CuAu-I ordered InGaAs2 (P-4m2), Si on In's site next to a vacancy of In, In and Ga in alternate (001) planes (the real alloy is mostly random), charge -2, Cs symmetry, local vibrational mode: the 2nd highest of 3 by RPBE at r²SCAN's lattice → harmonic mode frequency ω (64-site supercell, Brillouin zone sampled at one point) 343 cm^-1
alpha-cristobalite SiO₂(101) with mixed OSiMe3/OH termination (2.4 and 2.4 groups/nm², respectively), band of the bend of OH bonded to Si (mixed with the Si-O stretch of OH bonded to Si; motion of the slab's own bonds; one mode per cell) at the reacting site before the step O-H* + SiMe3(NMe2) → O-SiMe3* + HNMe2, 1.6 nm² cell by rev-vdW-DF2 (remark: such values missed their lab check in r2SCAN+rVV10; one of several forms of this termination; less sure, as it couples to atoms that were held) → harmonic frequency ω 845 cm^-1
Ir(111) with fcc-site O at one-quarter-monolayer coverage in a (2×2) arrangement, band of the C-H stretch of CH bonded to two C and Pt (3 modes per cell) at the reacting site after the step Pt(MeCp)Me3 → C9H15Pt* + H* (Pt(MeCp)Me3 dissociates at a C-H bond of the ring's methyl), 1.0 nm² cell by r²SCAN+rVV10 (remark: such values missed their lab check in r2SCAN+rVV10; the product may have lower forms) → intensity-weighted band centre (harmonic) 3222 cm^-1, anharmonic wavenumber ν̃_anh (Morse approximation) 3097 cm^-1, vibrational wavenumber in the harmonic approximation with hydrogen exchanged for deuterium 2390 cm^-1
zinc-blende ZnSe (F-43m), Li on Zn's site next to N on Se's site, charge -1, C3v symmetry, local vibrational mode: the highest of 3, 2-fold degenerate by HSE06 at r²SCAN's lattice (remark: the cell may be too small) → harmonic mode frequency ω (64-site supercell, Brillouin zone sampled at one point) 525 cm^-1
amorphous InGaZnO₄ slab bearing 6.9 OH per square nanometer of surface, band of the bend of OH bonded to Ga and In (the lower in wavenumber of 2 such; one mode per cell) at the reacting site after the step O-H* + SiH3(NiPr2) → O-SiH3* + HNiPr2, 1.2 nm² cell by rev-vdW-DF2 (remark: such values missed their lab check in r2SCAN+rVV10; one small patch, and a learned potential made the glass; the product may have lower forms; less sure, as it couples to atoms that were held) → harmonic frequency ω 399 cm^-1
hydroxylated h-La₂O₃(0001) slab carrying 10.0 OH groups per nm², band of the bend of OH bonded to three La (the higher in wavenumber of 2 such; 6 modes per cell) at the reacting site after the step O-H* + MoO2Cl2 → O-MoO2Cl* + HCl, 1.2 nm² cell by r²SCAN+rVV10 (remark: such values missed their lab check in r2SCAN+rVV10; one of several forms of this termination; the product may have lower forms) → intensity-weighted band centre (harmonic) 585 cm^-1, vibrational wavenumber in the harmonic approximation with hydrogen exchanged for deuterium 434 cm^-1
hydroxylated α-Al2O3(0001), with 15.3 bridging OH per nm², band of the rock of CH3 bonded to Si (mixed with the bend of OH bonded to two Al; 4 modes per cell) at the reacting site before the step O-H* + O-SiMe2(NMe2)* → (O)2SiMe2* + HNMe2 (earlier: SiMe2(NMe2)2 binds at O-H and loses NMe2 as HNMe2), 1.4 nm² cell by rev-vdW-DF2 (remark: such values missed their lab check in r2SCAN+rVV10) → intensity-weighted band centre (harmonic) 785 cm^-1
β-Si₃N₄(0001) covered with NH₂ (6.0 nm⁻²) and NH (6.0 nm⁻²), band of the bend of CH bonded to two C (mixed with the C-C stretch of CH bonded to two C; the highest in wavenumber of 9 such; one mode per cell) at the reacting site after the step N-H* + SiPh(OMe)3 → N-SiPh(OMe)2* + MeOH, 1.5 nm² cell by rev-vdW-DF2 (remark: such values missed their lab check in r2SCAN+rVV10; the product may have lower forms) → harmonic frequency ω 1471 cm^-1
hydroxylated m-ZrO₂(001) with 7.5 bridging OH/nm², band of the bend of OH bonded to Hf and two Zr (mixed with the bend of OH bonded to two Zr; the higher in wavenumber of 2 such; one mode per cell) at the reacting site after the step O-H* + HfCl4 → O-HfCl3* + HCl, 1.1 nm² cell by r²SCAN+rVV10 (remark: such values missed their lab check in r2SCAN+rVV10; the product may have lower forms) → harmonic frequency ω 768 cm^-1
monoclinic HfO2 (P21/c), S on O's site next to Sn on Hf's site, charge +4, at a 3-fold site of O, C1 symmetry, local vibrational mode: the highest of 2, mainly a stretch of O-S by HSE06 at r²SCAN's lattice (remark: its lab check passed, but had no case like this) → harmonic frequency ω 1019 cm^-1
Mo(110) (clean), band of the antisymmetric C-H stretch of CH3 bonded to three Mo (one mode per cell) at the reacting site after the step AlMe2(OiPr) → AlMe(OiPr)* + Me*, 1.1 nm² cell by rev-vdW-DF2 (remark: such values missed their lab check in r2SCAN+rVV10; the product may have lower forms) → harmonic frequency ω 2673 cm^-1
alpha-Ge, Sn(Ge)–Fᵢ complex, at the measured lattice, charge +1, C1 but nearly Cs symmetry, local vibrational mode: the 2nd highest of 2 by PBEsol → harmonic mode frequency ω (64-site supercell, Brillouin zone sampled at one point) 302 cm^-1
wurtzite AlN (P6₃mc), Si(Al)–Nᵢ complex, charge +1, Cs symmetry, local vibrational mode: the 2nd highest of 2, mostly of atoms other than the defect's N and Si, in a phonon gap by r2SCAN (remark: its lab check passed, but had no case like this) → harmonic frequency ω 605 cm^-1, harmonic LVM frequency ω with ³⁰Si instead of ²⁸Si as the defect Si atom 605 cm^-1
3C-SiC (F-43m), B on C's site next to interstitial H, 3C polytype, charge 0, C2v symmetry, local vibrational mode: the highest of 3, mainly a stretch of B-H by PBEsol at r²SCAN's lattice → harmonic frequency ω 2461 cm^-1
zinc-blende InP, V(P)–Hᵢ complex, charge 0, C2v symmetry, local vibrational mode: the 2nd highest of 3, a bend or wag of H across its bonds to In and In by RPBE at r²SCAN's lattice (remark: the cell may be too small; may depend on the cell's size and k-points) → harmonic frequency ω 603 cm^-1
(2×1)-reconstructed Si₀.₅Ge₀.₅(100) surface with each dimer atom capped by a single H, band of the Ge-H stretch of GeH bonded to Ge and two Si (one mode per cell) at the reacting site before the step Si-H* + Hf(NEtMe)4 → Si-Hf(NEtMe)3* + HNEtMe, 1.2 nm² cell by PBEsol (remark: one random arrangement of the alloy) → harmonic frequency ω 2007 cm^-1
Si(111), with one Cl on each top Si atom, band of the Si-Cl stretch of Cl bonded to Si (one mode per cell), 1.2 nm² cell by rev-vdW-DF2 → harmonic frequency ω 561 cm^-1
ZrSiO₄ (I4₁/amd), P(Si)–Hᵢ complex, charge -2, C1 symmetry, local vibrational mode: the highest of 2, mainly a stretch of P-H by PBEsol at r²SCAN's lattice (remark: the structure may be metastable in r2SCAN) → harmonic frequency ω 2400 cm^-1
Ru(0001) surface with a (2×2) overlayer of O in hcp hollows at 0.25 ML coverage, band of the bend of CH bonded to two C and Pt (the 2nd highest in wavenumber of 7 such; one mode per cell) at the reacting site after the step Pt(MeCp)Me3 → Pt(MeCp)Me2* + Me*, 1.0 nm² cell by r²SCAN+rVV10 (remark: such values missed their lab check in r2SCAN+rVV10; the product may have lower forms) → harmonic frequency ω 1236 cm^-1, vibrational wavenumber in the harmonic approximation with hydrogen exchanged for deuterium 985 cm^-1
one-third dissociated H₂S monolayer on zinc-blende ZnS(110) (one molecule per surface Zn, fragments SH and H), band of the scissor of SH2 bonded to Zn (3 modes per cell) at the reacting site before the step S-H* + MoO2Cl2 → S-MoO2Cl* + HCl, 1.2 nm² cell by r²SCAN+rVV10 → intensity-weighted band centre (harmonic) 1150 cm^-1, vibrational wavenumber in the harmonic approximation with hydrogen exchanged for deuterium 826 cm^-1
zinc-blende ZnTe, Cl(Te)–P(Te) complex, charge 0, Cs symmetry, local vibrational mode: the 8th highest of 9, mostly of atoms other than the defect's P and Cl, in a phonon gap by r2SCAN (remark: its lab check passed, but had no case like this) → harmonic frequency ω 147 cm^-1
2H-WSe₂ (P6₃/mmc), N(Se)–V(Se) complex, 2H polytype, at the measured lattice, charge -1, C1 symmetry, local vibrational mode: the highest of 4 by RPBE (remark: the ground state's spin is unsure) → harmonic frequency ω 584 cm^-1
zinc-blende GaAs (F-43m), N on As's site next to Se on As's site, charge +1, Cs symmetry, local vibrational mode: the 2nd highest of 3 by r2SCAN → harmonic frequency ω 446 cm^-1, harmonic mode frequency ω (64-site supercell, Brillouin zone sampled at one point) 451 cm^-1, ν̃_harm (¹⁴N → ¹⁵N at the defect's N) 432 cm^-1
Rh(111) (clean), band of the rock of CH3 bonded to Al (mixed with the Al-C stretch of CH3 bonded to Al; 2 modes per cell) at the reacting site before the step Cl* + AlMe2* → AlMe2Cl (earlier: AlMe2Cl monomer dissociates at its bond to Cl), 1.0 nm² cell by rev-vdW-DF2 (remark: such values missed their lab check in r2SCAN+rVV10) → intensity-weighted band centre (harmonic) 639 cm^-1